First-principles data

orthorhombic LuNiGa [Pnma, no. 62] | DFT (r2SCAN) | net moment 0.00 μB/atom
BaY2ZnO5 [Pnma] | DFT (r2SCAN) | net moment 0.00 μB/atom
monoclinic WAl$_{4}$ [Cm, no. 8] | DFT (r2SCAN) | net moment 0.00 μB/atom
Sc2O2S [P63/mmc] | r2SCAN+rVV10 | net moment 0.00 μB/atom
hexagonal barium cobalt orthosilicate (BaCoSiO$_{4}$) [P6$_{3}$, no. 173] | r2SCAN+U+rVV10 (remark: the magnetic order is undecided) | net moment 0.00 μB/atom
wurtzite-stannite Cu$_{2}$CdSiSe$_{4}$ | hybrid DFT (HSE06) | net moment 0.00 μB/atom
BaSrMgTeO6 [P4/nmm] | DFT (r2SCAN) | net moment 0.00 μB/atom
tetragonal FeCuAl [P4/nmm, no. 129] | DFT (r2SCAN) | net moment 0.77 μB/atom
hexagonal LaVGe$_{3}$ [P6$_{3}$/mmc, no. 194] | DFT (r2SCAN) | net moment 0.00 μB/atom
rhombohedral CdGaSbTe [R3m, no. 160] | DFT (r2SCAN) | net moment 0.00 μB/atom
triclinic NaMo$_{2}$(P$_{2}$O$_{7}$)$_{2}$ [P1, no. 1] | r2SCAN+U (remark: the magnetic order is undecided) | net moment 0.24 μB/atom
MnFe6Ge6 [P6/mmm] | DFT (r2SCAN) | net moment 1.32 μB/atom